Simulation summary

According to DFT (PBE), Li2N3Cl (Pmn2_1, orthorhombic) has a calculated density of 1.38 g/cm3, an energy relative to competing phases of 18 meV atom⁻¹ and an E_coh per atom of 4.11 eV per atom.
When Sb (amorphous, IV, explosive) is measured, the formation enthalpy is 0.11 eV/atom (298 K, relative to crystalline Sb III). At the DFT (PBE) level, Sb (antimony) (P6/mmm, hexagonal) shows a formation energy from the elements of 0.25 eV per atom.
At the DFT (r2SCAN) level, Ni3Gd (R-3m, rhombohedral) shows a shear modulus μ of 58.4 GPa and a Young's modulus of 154 GPa.
At the rev-vdW-DF2 level, LiErS2 (P63/mmc) shows a calculated density of 4.85 g/cm3 and an energy relative to competing phases of 55 meV atom⁻¹.
According to DFT (r2SCAN), CoRb2F6 (I4/mmm, tetragonal) has a net magnetization of 0.11 μB per atom.
At the DFT (r2SCAN) level, Na2B3F11 (P1, triclinic) shows a calculated density of 2.31 g/cm3, an energy relative to competing phases of 19 meV atom⁻¹ and an E_coh per atom of 5.01 eV per atom.
At the r²SCAN+rVV10 level, TiSnF8 (Cmmm) shows a formation energy from the elements of -3.14 eV per atom.
At the r²SCAN+U level, Tl3MnO4 (P63) shows a maximum atomic magnetic moment μ_max of 1.56 μ_B, a spontaneous magnetization of 0.14 T and an energy change from FM to the most stable non-FM ordering of 1 meV per magnetic atom.
According to r²SCAN linear response, KNiF2 (P4/mmm) has a width of the magnon spectrum calculated by linear response of 90 meV, a linear-response Curie–Weiss temperature Θ_CW of -166 K and a spin-wave velocity v_sw from linear-response theory of 31.9 km/s.
According to hybrid DFT (HSE06), CsKTe (F-43m) has a calculated E_g (direct) of 2.92 eV.
At the PBE0 level, Be3Sc2F12 (R-3c) shows a formation energy from the elements of -3.79 eV per atom.
When CoKO2 (tetragonal, P4/nmm) is measured, the density is 3.65 g/cm³ (powder, directly measured, not X-ray density). According to DFT (PBE), CoKO2 (I-42d, tetragonal) has a calculated density of 3.57 g/cm3, an energy relative to competing phases of 26 meV atom⁻¹, an E_coh per atom of 4.26 eV per atom and a density of states at the Fermi level of 0.42 per eV per atom.
At the DFT (PBE) level, Hf3Ta3Ge2Si (P4/nmm) shows a calculated density of 12.60 g/cm3, an E_coh per atom of 6.76 eV per atom and a density of states at the Fermi level of 0.38 per eV per atom.
According to DFT (r2SCAN), GaMgY (P-62m, hexagonal) has a shear modulus μ of 53 GPa and a Young's modulus of 126 GPa.
According to r²SCAN+rVV10, RuLiO3 (R3c, rhombohedral) has a formation energy from the elements of -1.50 eV per atom.
At the r²SCAN+rVV10 level, CuPbO2 (Imma, orthorhombic) shows a maximum atomic magnetic moment μ_max of 0.54 μ_B, a spontaneous magnetization of 0.00 T and an energy change from FM to the most stable non-FM ordering of -81 meV per magnetic atom.